Computed values

bare (110) face of RuAl, surface Ru atom (bonded to H, 6 Al and 4 Ru, and to Si of the adsorbate; 0.1 Å above the adsorbate-free surface's top heavy atom) beside reacted SiHCl3 (split into Cl2Si (on Ru), H (on Ru) and Cl (on Al and Ru)), adsorption density 1.00 nm⁻² | r2SCAN ΔSCF on r2SCAN+rVV10 geometries (remark: its lab check passed, but had no case like this; other products may be lower) | Ru 3d5/2 BE shift from the substrate signal: 0.29 eV | Ru 3d5/2 initial-state shift vs. the substrate line: 0.20 eV | final-state (screening) contribution to the Ru 3d5/2 binding energy shift from the substrate line: 0.09 eV